Computed values

orthorhombic NaB9As2P8 (space group C222, no. 21); PBEsol; calculated bandgap energy 0.42 eV
monoclinic Zr5O2N5 (space group C2/m, no. 12); r2SCAN; calculated bandgap energy 0.00 eV
triclinic CrTe7O16 (space group P1, no. 1); HSE06; calculated bandgap energy 2.76 eV
tetragonal Cs16Ag8Bi7IBr48 (space group I4/m, no. 87); HSEsol; calculated bandgap energy 0.93 eV